crystal	space group	system	method	result
C54 TiSi₂	-	+1% uniaxial deformation along [010]	PBEsol	longest center-to-vertex distance in the Si coordination polyhedron 2.782 Å; mean transverse strain ε_trans -0.061 %
SnSi₂O₆	C2	+0.5% uniaxial deformation along [100]	PBE	longest center-to-vertex distance in the Si coordination polyhedron 1.642 Å; mean transverse strain ε_trans -0.119 %
Ge₃Si₅C₄	Pm	biaxially strained by +2.4% in the (100) plane	r²SCAN	longest center-to-vertex distance in the Si coordination polyhedron 2.486 Å; strain along the (100) plane normal -2.084 %
Sn₄Ge₃Si₅	Cm	under an applied pressure of 2 GPa	PBEsol	longest center-to-vertex distance in the Si coordination polyhedron 2.612 Å; volume strain ε_V -3.076 %
GeSi₅N₈	Pm	biaxially strained by -0.8% in the (001) plane	PBEsol	longest center-to-vertex distance in the Si coordination polyhedron 1.757 Å; strain along the (001) plane normal 0.595 %
Ge₅Si₃	Cm	+3% uniaxial deformation along [100]	PBEsol	longest center-to-vertex distance in the Si coordination polyhedron 2.454 Å; mean transverse strain ε_trans -0.497 %
Cr₂SiO₄	Fddd	+3% uniaxial deformation along [001]	PBE	longest center-to-vertex distance in the Si coordination polyhedron 1.651 Å; mean transverse strain ε_trans -1.334 %
TaNbSiGe	Pmm2	under an applied pressure of 6 GPa	PBEsol	longest center-to-vertex distance in the Si coordination polyhedron 3.169 Å; volume strain ε_V -3.154 %
orthorhombic tridymite (SiO₂)	C222₁	-	PBE	longest center-to-vertex distance in the Si coordination polyhedron 1.624 Å
TiGeSi	C2/c	biaxially strained by +1.6% in the (001) plane	PBEsol	longest center-to-vertex distance in the Si coordination polyhedron 2.867 Å; strain along the (001) plane normal -0.466 %
W₂MoSi₆	C222	+0.8% uniaxial deformation along [100]	PBE	longest center-to-vertex distance in the Si coordination polyhedron 2.710 Å; mean transverse strain ε_trans -0.151 %
Si2CO6	C2	-2.4% uniaxial strain along [010]	LDA	longest center-to-vertex distance in the Si coordination polyhedron 1.637 Å; mean transverse strain ε_trans 0.621 %